DFT results

Within PBEsol, Sn2AsTeSe3 (C2) (on the lattice of Sn2SbTeSe3) is found to have a calculated energy gap of 0.00 eV.

Within HSE06, beta-Nb2C (shear strain of +3.38% between the [11-20] and [1-100] directions) is found to have a calculated energy gap of 0.00 eV. Experiment gives unstrained NbC0.5 (alloy, orthorhombic) a band gap of 0 eV (a metal, no gap).

Within Hartree-Fock, titanite-type CaGe2O5 (C2/c) is found to have a calculated energy gap of 13.81 eV.

MnPd6In (P4/mmm) was studied in WC, where its calculated energy gap equals 0.00 eV.